Simulation summary

crystal; symmetry; case; method; remark; result
Sr₃VRhO₆; R-3c, #167; -; r2SCAN; -; magnetization M 0.00 μB per atom
Cs₆ZnSnS₆; Cm, #8; -; PBEsol; doubtful; harmonic mean of the directional hole effective masses 5.958 mₑ
GeBi₂Sb₂Te₇; P-3m1, #164; (0001) biaxial strain, ε∥ = +1.5%, ε⊥ = 0; rev-vdW-DF2; -; "average nearest-neighbor distance 3.080 Å; shortest center-to-vertex distance in the Sb coordination polyhedron 3.051 Å; maximum distance from Sb to its first-shell neighbors 3.225 Å"
Ta2Nb2WP5; R-3m; -; PET-OMat-S (machine-learned potential); -; "elastic stiffness coefficient c44 98.90 GPa; Poisson's ratio from the Hill-averaged bulk and shear moduli 0.345; polycrystalline longitudinal sound velocity 5.128 km/s; polycrystalline transverse sound velocity 2.497 km/s; Debye temperature derived from elastic moduli 330.0 K"
LuMo₆S₈; R-3, #148; (0001) biaxial strain, ε = -1.2%; LDA; doubtful; density of states within about 0.4 eV of the Fermi energy 0.267 states/eV per atom
K₃Cl₂I; P-6m2, #187; -; LDA; -; calculated direct band gap 2.980 eV
α′-Ag₃In; -; under uniaxial strain of +3% in the [001] direction; r2SCAN; doubtful: the k-mesh, or the interpolation on it, may be too coarse; lowest zone-centre optic mode frequency (negative when imaginary) 82.50 cm⁻¹
Ti₂N₂O; Cmc2₁, #36; (010) biaxial strain, ε = -1.5%; SevenNet-l3i5 (machine-learned potential); -; "E_strain 2.612 meV/atom; average of the two in-plane principal stresses (tension taken as positive) -1.557 GPa"